DFT results

| Formula | Symmetry | System | Functional | Remark | Equilibrium activation energy of diffusion by Nb vacancies, from its most stable site (Nb-rich) [eV] | Equilibrium activation energy of diffusion by Nb vacancies, from its most stable site (N-rich) [eV] |
|---|---|---|---|---|---|---|
| NbN | P-6m2 | dissolved Mo, rich limits set by the pure elements or spontaneous vacancies, ignoring other compounds | RPBE on r²SCAN geometries | the same calculation in r2SCAN missed its lab check | 6.09 | 4.18 |